First-principles data

Tl2Ta3NbO11 (C2/c)
functional: G0W0@r2SCAN, before the exciton
calculated QP gap Eg (G₀W₀, no e–h interaction): 3.52 eV